RbBiS2 (space group R-3m) by revPBE => average electron effective mass 0.25 m0
ZrSnS4 (space group I-4) by AM05 => average electron effective mass 0.68 m0
O3-NaCoO2 (space group R-3m) by DFT-PBEsol => average electron effective mass 1.08 m0
ScInN2 (space group No. 160) by DFT (LDA) => average electron effective mass 0.21 m0
CdZnS2 (space group No. 115) by DFT-r2SCAN => average electron effective mass 0.17 m0
ScAlN2 (space group No. 166) by GLLB-SC => average electron effective mass 0.42 m0
rock-salt magnesium monosulfide, under 10 GPa by DFT-PBEsol => average electron effective mass 0.35 m0
Pb2MgWO6 (PMW) (space group No. 225), at the lattice parameters of Ba2MgWO6 by vdW-DF2 => average electron effective mass 1.11 m0
alpha-Zr2N2S, +1% isotropic strain within the (0001) plane by WC => average electron effective mass 0.44 m0
AlB2N2P (space group No. 119), uniaxial strain ε = -2.4% along [100] by DFT-r2SCAN => average electron effective mass 0.34 m0
3C-carborundum, uniaxial strain ∥ [110]: +2%, transverse dimensions constant by DFT-PBEsol => average electron effective mass 0.30 m0 [lab value: unstrained SiC (zincblende, F-43m): electron mass = 0.31 m_e]
antifluorite dirubidium sulfide (space group No. 225) by r2SCAN+rVV10 => average electron effective mass 0.35 m0